DFT results

1. SnSi5C6 (space group P3m1): GFN1-xTB (tight binding) (remark: without LO-TO splitting) highest optical phonon frequency at Γ 866 cm^-1
2. iron monoselenide, free-standing 2D crystal, in-plane strain: +3%, biaxial: PW91+SOC (remark: doubtful) near-Fermi-level density of states (DOS, window half-width ≈ 0.2 eV) 0.616 states/eV per atom
3. TiNiGa (space group P-62m): LDA near-Fermi-level density of states (DOS, window half-width ≈ 0.2 eV) 0.604 states/eV per atom
4. TaV2WO8 (space group Cmm2): PBEsol (remark: not the ground state) ΔEf -2.45 eV per atom
5. FeMn2Ti2O8 (space group Cmce): PBE+U mean atomic volume 12.0 A^3/atom
6. zinc selenogallate (space group Ama2), ε_biax = +0.5% in the (001) plane: PBEsol unit-cell edge length a 7.820 Å, b lattice parameter 7.809 Å, lattice parameter c 10.85 Å, calculated density 5.223 g/cm³, ⟨dNN⟩ 2.407 Å, minimum first-shell coordination distance d_min of Se 2.367 Å; vs experiment: unstrained ZnGa2Se4 (defect chalcopyrite, I-4): density 5.21 g/cm³ (structure type marked uncertain)
7. BaSrZr2O6 (space group Pmm2), +1.5% biaxial strain in the (001) plane: MACE-MPA-0 (machine-learned potential) mean atomic volume 15.5 A^3/atom
8. Li6MgCl8 (space group Fm-3m), -0.75% biaxial strain in the (110) plane: LDA mean atomic volume 16.4 A^3/atom